Within HSE06+D3, rutile manganese(II) fluoride (P4$_{2}$/mnm, tetragonal) (remark: D3 may have made this false) is found to have a Mn spin moment of 4.25 Bohr magnetons. In the lab, MnF2 (P42/mnm) shows an ordered moment of 4.98 μB (rutile, for Mn, extrapolated to 0 K).
manganese germanium diarsenide (I-42d, tetragonal) was studied in r2SCAN, where its Mn spin moment equals 4.08 Bohr magnetons.